DFT results

formula  space group  theory  remark  result
MgIn14TcO24  P-1  HSEsol  the magnetic order is undecided  maximum local magnetic moment 1.78 Bohr magnetons; saturation magnetization 0.07 T; energy change from FM to the most stable non-FM ordering 0.0 meV per magnetic atom
rhombohedral FePt$_4$Ga$_3$  R3, no. 146  r2SCAN  -  maximum local magnetic moment 3.48 Bohr magnetons; saturation magnetization 0.00 T; magnitude of the spin polarization at the Fermi level 0.00 %; energy change from FM to the most stable non-FM ordering -67 meV per magnetic atom
monoclinic Ag$_5$CrF$_8$  P2$_1$/c, no. 14  r2SCAN  the magnetic order is undecided  maximum local magnetic moment 2.41 Bohr magnetons; saturation magnetization 0.17 T; energy change from FM to the most stable non-FM ordering 0.0 meV per magnetic atom
trigonal CaMnTeO$_6$  P312, no. 149  r²SCAN+U  -  maximum local magnetic moment 2.61 Bohr magnetons; saturation magnetization 0.00 T; energy change from FM to the most stable non-FM ordering -1 meV per magnetic atom
tetragonal Ca$_{14}$YRuO$_4$(O$_2$)$_{14}$  I-4m2, no. 119  r2SCAN  the magnetic order is undecided  maximum local magnetic moment 1.30 Bohr magnetons; saturation magnetization 0.06 T; energy change from FM to the most stable non-FM ordering 0.0 meV per magnetic atom
Ca7FeHf6N14  P-1  r2SCAN  -  maximum local magnetic moment 3.31 Bohr magnetons; saturation magnetization 0.00 T; energy change from FM to the most stable non-FM ordering -2 meV per magnetic atom
trigonal Sc$_3$Fe$_5$Co  P-3m1, no. 164  r2SCAN  -  maximum local magnetic moment 2.61 Bohr magnetons; saturation magnetization 0.91 T; magnitude of the spin polarization at the Fermi level 16 %; energy change from FM to the most stable non-FM ordering 143 meV per magnetic atom
tetragonal Ni$_9$ZnGa$_2$  P4/mmm, no. 123  r2SCAN  -  maximum local magnetic moment 0.51 Bohr magnetons; saturation magnetization 0.30 T; magnitude of the spin polarization at the Fermi level 58 %; energy change from FM to the most stable non-FM ordering 22 meV per magnetic atom